DFT results

RPBE//rev-vdW-DF2 run on the reaction CH3CH(CH3)OH* → CH3CH(CH2)OH* + H* on Mo(110) precovered with 4.5 N(CH3)2 per nm², 1.12 nm² cell (remark: the layer rearranges into a higher form than its reference, and a lower one may exist; it binds differently on the clean surface) finished: transition-state energy relative to that on the clean surface, both referenced to the gas phase = 1.68 eV
r2SCAN+rVV10//rev-vdW-DF2 run on reaction Ru(Me-amd)2(CO)2* → Ru(Me-amd)2(CO)* + CO* on Ru(0001) precovered with 13.2 Al per nm², 1.59 nm² cell, Me-amd: N,N'-dimethylacetamidinate (remark: the same calculation in rev-vdW-DF2 missed its lab check on clean surfaces' barriers; the surface itself rearranges; the search may have missed a lower arrangement of the layer; the clean surface was searched harder than the layer; it binds differently on the clean surface) finished: transition-state energy relative to that on the clean surface, both referenced to the gas phase = 4.09 eV
RPBE//rev-vdW-DF2 run on reaction Ir(MeCp)(cod)* → Ir(MeCp)* + cod* on Ir(111) precovered with 7.4 O per nm², 1.61 nm² cell, cod: 1,5-cyclooctadiene (remark: DFT didn't follow the whole path; it binds differently on the clean surface; the clean surface's value is doubtful) finished: transition-state energy relative to that on the clean surface, both referenced to the gas phase = -0.35 eV
RPBE//rev-vdW-DF2 run on reaction Rh(cod)(Cp)* + O* → Rh(Cp)* + cyclo[CH(O)CH2CH2CHCHCH2CH2CH]* on Rh(111) precovered with 5.1 O per nm², 1.57 nm² cell, cod: 1,5-cyclooctadiene (remark: the barrier may be too high, as the path starts above the reactants' lowest state; the clean surface's value is doubtful; only an estimate, as no saddle converged; the clean surface's cell may differ in width) finished: transition-state energy relative to that on the clean surface, both referenced to the gas phase = 2.34 eV
RPBE//rev-vdW-DF2 run on the reaction Pt(CH3)3(Cp)* → Pt(CH2)(CH3)2(Cp)* + H* on Si-terminated PtSi(011) (axes b < a < c) precovered with 2.5 H per nm², 1.58 nm² cell finished: transition-state energy relative to that on the clean surface, both referenced to the gas phase = -0.03 eV
optB88-vdW//rev-vdW-DF2 run on SiH4* → SiH3* + H* on the Ni-terminated δ-Ni2Si(100) surface (b < a < c setting) with 13.4 Si/nm² preadsorbed, supercell area of 1.05 nm² (remark: the same calculation in rev-vdW-DF2 missed its lab check on clean surfaces' barriers; the surface itself rearranges; it binds differently on the clean surface) finished: transition-state energy relative to that on the clean surface, both referenced to the gas phase = 1.83 eV
optB88-vdW//rev-vdW-DF2 run on the reaction Al(N(CH3)2)* → Al* + N(CH3)2* on Al/Rh-terminated RhAl(110) precovered with 5.9 P per nm², 1.01 nm² cell (remark: the same calculation in rev-vdW-DF2 missed its lab check on clean surfaces' barriers; the barrier may be too high, as the path starts above the reactants' lowest state; the surface itself rearranges) finished: transition-state energy relative to that on the clean surface, both referenced to the gas phase = -0.22 eV
RPBE//rev-vdW-DF2 run on the reaction Co(acac)3* → Co(CH3C(O)CHC(CH2)O)(acac)2* + H* on Co/Si-terminated CoSi(100) precovered with 1.9 N(CH3)2 per nm², 1.56 nm² cell, acac: acetylacetonate finished: transition-state energy relative to that on the clean surface, both referenced to the gas phase = 1.38 eV